DFT results

PET-OMat-S (machine-learned potential) gives Si4SnGe3 (Fmm2, orthorhombic) a V/N of 23.2 Å^3/atom.
DFT (PBE) gives MgHfB4 (Pmmm, orthorhombic) (remark: doubtful: it includes the strain energy of another functional's geometry) a formation energy of -0.53 eV per atom.
SevenNet-0+D3(BJ) (machine-learned potential) gives Cd2GeSiO6 (R3, rhombohedral) a Hill shear modulus of 50.89 GPa, a Young's modulus (Voigt–Reuss–Hill average) of 138.4 GPa, an elastic stiffness c11 of 297.8 GPa, an elastic stiffness c12 of 143.0 GPa, an elastic stiffness c13 of 98.35 GPa and an elastic stiffness c33 of 230.5 GPa.
DFT (PBEsol) predicts that the (001) surface of europium telluride (Fm-3m, cubic) (9.6 Å thick film) has a specific surface energy of 0.42 J/m2.
DFT (PBE) predicts that the (10-10) surface of Li5Mg (P-62m, hexagonal) (13.7 Å thick film) (remark: doubtful: it includes the strain energy of another functional's geometry) has a specific surface energy of 0.53 J/m2.
r2SCAN meta-GGA gives the (010) surface of Cd2Hg3Se2Te3 (Cm, monoclinic) (4.6 Å thick film) a specific surface energy of 0.17 J/m2.
r²SCAN+rVV10 predicts that CrMnB8 (C2/m, monoclinic) has a density of electronic states g(E) within roughly 0.2 eV on either side of the Fermi level of 0.141 states/eV per atom.
DFT (PBEsol) predicts that vanadium at a substitutional site in α-titanium (1 in every 36 substituted) has a density of electronic states g(E) within roughly 0.4 eV on either side of the Fermi level of 1.241 states/eV per atom.
PET-MAD-S 1.6 (machine-learned potential) predicts that a neutral vacancy on the Nb sublattice (VNb) in NbW3 (P4/mmm, tetragonal) (32-atom cell, Nb-rich growth conditions) has a defect formation energy of 4.27 eV.
rev-vdW-DF2 predicts that Se substituting for Br (site 2 of 2) in CsBrF4 (C2/m) (1 in 4) has a net magnetic moment of the simulation cell (spin only) of 1 Bohr magnetons and a largest on-site spin moment of 0.459 Bohr magnetons.
vdW-DF-cx predicts that a Pt-for-Ni substitution (PtNi) in ThNi2 (Fd-3m, cubic) (1 in every 16 substituted) has a density of electronic states g(E) within roughly 0.4 eV on either side of the Fermi level of 1.018 states/eV per atom.
DFT (PBEsol) predicts that Th3Sc (Pm-3m, cubic) has a V/N of 29.0 Å^3/atom.
MACE-MPA-0 (machine-learned potential) predicts that a neutral vacancy on the Hf sublattice (VHf) in rutile hafnium oxide (P42/mnm, tetragonal) (24-atom cell, O-rich growth conditions) has a defect formation energy of 5.55 eV.
r2SCAN meta-GGA predicts that a neutral Zr-on-Mg antisite defect (ZrMg) (4-fold site) in Mg2Zr3O8 (P63mc, hexagonal) (26-atom supercell, referenced to the pure elements) has a defect formation energy of 0.80 eV.
PET-MAD-S 1.6 (machine-learned potential) predicts that a neutral Cs interstitial in Cs4Au6S5 (P31m) (30-atom cell, from the pure elements) has a defect formation energy of -0.27 eV.
r2SCAN meta-GGA gives a neutral Al-on-Mo antisite in MoAl5 (P6322) (48-atom cell, Mo-rich) (remark: doubtful) a defect formation energy of 3.06 eV.
DFT (PBEsol) gives the (111) surface of fluorite cadmium fluoride (Fm-3m, cubic) (6.2 Å thick film) a specific surface energy of 0.39 J/m2.
HSE06@PBE gives a (0001)-oriented film of silicon nitride (thickness ≈ 7 Å, As substituted for the outermost N) a computed band gap of 1.95 eV.
DFT-LDA predicts that a Bi-for-Ge substitution (BiGe) in Si2CGe (P-4m2, tetragonal) (1 in every 8 substituted) has a density of electronic states g(E) within roughly 0.4 eV on either side of the Fermi level of 0.251 states/eV per atom.
DFT (PBE) predicts that a Si-for-In substitution (SiIn) in InGaNAs (P3m1, trigonal) (1 in every 9 substituted) has a unit-cell parameter a of 3.736 Å, a cell parameter along the c axis of 6.476 Å, an average distance from the dopant atom to the nearest neighboring atom of 1.778 Å and a relative change in mean atomic volume of -0.804 %.
DFT-LDA predicts that the (001) surface of C54 titanium disilicide (Fddd, orthorhombic) (6.4 Å thick film) has a computed band gap of 0.00 eV. Experimentally, bulk TiSi2 (face-centred orthorhombic, Fddd) has a band gap of 0 eV (a metal, no gap).
PET-OMAD-S+D3(BJ) (machine-learned potential) gives InGaAlSb3 (P3m1) a V/N of 29.6 Å^3/atom.
r2SCAN meta-GGA gives TiVSi4 (P21/m) a density of electronic states g(E) within roughly 0.4 eV on either side of the Fermi level of 0.428 states/eV per atom.
PET-OMat-S (machine-learned potential) predicts that EuAl2Ga2 (I4/mmm, tetragonal) (remark: doubtful: the cell and its end members may not have kept one structure) has a ΔH_mix relative to EuGa4 (I4/mmm) and EuAl4 (I4/mmm) of -53.52 meV/atom.